Calculated properties

formula & space group & system & theory & result \\
\hline
lithium strontium bromide Li₂SrBr₄ & #36 & - & r2SCAN meta-GGA & bulk modulus K 25 GPa \\
ordered Mg₀.₅Zn₀.₅As & #14 & - & r2SCAN+rVV10 & formation energy with respect to competing phases 81 meV/atom \\
Be₂GaN₄P & #31 & - & r2SCAN meta-GGA & E_form -1.06 eV/atom \\
actinium selenide Ac₃Se₄ & #220 & - & r2SCAN meta-GGA & mass density 7.98 g cm⁻³; formation energy with respect to competing phases 22 meV/atom; cohesive energy per atom 5.24 eV/atom; DOS(EF) 0.93 per eV per atom \\
calcium scandium aluminum oxide Ca₂ScAlO₅ & #46 & - & r2SCAN meta-GGA & V/N 12.7 Å^3/atom \\
Al₃AuP₂Te₂ & #115 & face: (0 0 1) & a learned potential, on slabs that it relaxed and DFT didn't & weighted surface energy ⟨γ⟩ from the Wulff construction (slabs optimised with an ML potential, not with DFT) 0.48 J/m²; fractional contribution of the dominant facet family to the Wulff surface area, using MLFF-relaxed rather than DFT-relaxed slabs 54 %; flatness of the Wulff polyhedron based on surface slabs relaxed only with a machine-learned force field 2.43; equilibrium morphology elongation (slabs optimised with an ML potential, not with DFT) 1; Wulff shape sphericity (MLIP-relaxed slabs, no DFT relaxation) 0.77; A({001})/A_total in the Wulff construction (slabs relaxed by MLIP only, not DFT) 54 % \\
manganese iron boride MnFe₂B & #62 & - & r2SCAN meta-GGA & E_form -0.18 eV/atom \\
AuBGe₃₁Ni₂₆Pt₅ & #6 & (0 1 1) slab, slab: large & r2SCAN meta-GGA & energy of adsorption of H₂O (r²SCAN meta-GGA) -0.40 eV; energy of adsorption of NH₃ (r²SCAN meta-GGA) -0.79 eV; r2SCAN adsorption energy difference (H₂O minus NH₃) 0.39 eV \\
FeO₇ScSi₂ & #5 & element: Li & r2SCAN+U & interstitial lithium storage capacity 97 mAh/g \\
Li24CuZn7P4 & P3m1 & - & r2SCAN meta-GGA & shear modulus G 28 GPa; E 69 GPa \\
Na₂O₁₀Sr₄ & #12 & - & r2SCAN meta-GGA & V/N 15.5 Å^3/atom \\
BiBS3 & R-3 & - & r2SCAN+rVV10 & net magnetic moment μ 0.00 Bohr magnetons per atom \\
tantalum niobium nitride TaNbN₃ & #59 & - & r2SCAN meta-GGA & E_form -1.18 eV/atom \\
TaAgAl intermetallic & #10 & - & r2SCAN meta-GGA & mass density 10.42 g cm⁻³; formation energy with respect to competing phases 65 meV/atom; cohesive energy per atom 4.96 eV/atom; DOS(EF) 0.41 per eV per atom \\
W3S14 & P3 & - & HSE06+D3 & theoretical bandgap 2.58 eV \\
copper phosphide CuP₁₅ & #4 & - & HSEsol & E_form -0.04 eV/atom \\